Simulation summary

[ωB97M-V/SMD//B3LYP-D4 with no outer waters] aqueous [GaBr(H2O)5]²⁺, octahedral, singlet: HOMO energy = -10.333 eV, LUMO energy (may be a diffuse state) = 0.080 eV, continuum solvation energy = -1012.2 kJ/mol, dipole moment (about the center of mass) = 18.12 D
[ωB97M-V/SMD//B3LYP-D4 with no outer waters] aqueous species Hg(NH3)(H2O)5²⁺, distorted octahedral, singlet: HOMO energy = -10.870 eV, LUMO energy (may be a diffuse state) = -0.110 eV, continuum solvation energy = -886.3 kJ/mol, dipole moment (about the center of mass) = 7.63 D
[ωB97M-V/SMD//B3LYP-D4 with no outer waters] HBr(aq), singlet: HOMO energy = -11.010 eV, LUMO energy (may be a diffuse state) = 1.149 eV, continuum solvation energy = -7.3 kJ/mol, dipole moment = 1.21 D
[ωB97M-V/SMD//B3LYP-D4 with no outer waters] C9H7NO(aq), singlet, protonated at phenolic O; ligand, in any protonation state: 8-hydroxyquinolinate: HOMO energy = -8.234 eV, LUMO energy (may be a diffuse state) = 0.318 eV, continuum solvation energy = -22.0 kJ/mol, dipole moment = 4.21 D
[ωB97M-V/SMD//B3LYP-D4 with no outer waters] aqueous species SnF2(OH)⁻, trigonal pyramidal, singlet: HOMO energy = -8.809 eV, LUMO energy (may be a diffuse state) = 1.088 eV, continuum solvation energy = -279.9 kJ/mol, dipole moment (about the center of mass) = 8.26 D
[ωB97M-V/SMD//B3LYP-D4 with no outer waters] aqueous species Ru(C6H5N3)(OH)(H2O)4²⁺, octahedral, doublet, ligand bound by 1 ring N, protonated at ring N; ligand, in any protonation state: benzotriazole: HOMO energy = -9.112 eV, LUMO energy (may be a diffuse state) = -0.853 eV, continuum solvation energy = -831.9 kJ/mol, dipole moment (about the center of mass) = 10.56 D
[ωB97M-V/SMD//B3LYP-D4 with no outer waters] aqueous [Ti(C6H4NO2)(OH)3(H2O)], distorted octahedral, singlet, ligand bound by 1 carboxyl O and 1 ring N; ligand, in any protonation state: picolinate: HOMO energy = -10.057 eV, LUMO energy (may be a diffuse state) = -0.038 eV, continuum solvation energy = -129.6 kJ/mol, dipole moment = 13.46 D
[ωB97M-V/SMD//B3LYP-D4 with no outer waters] aqueous [Pd(SO4)(H2O)3] complex, square planar, singlet, ligand bound by 1 sulfuryl O; ligand, in any protonation state: sulfate: HOMO energy = -10.039 eV, LUMO energy (may be a diffuse state) = -0.621 eV, continuum solvation energy = -302.6 kJ/mol, dipole moment = 24.45 D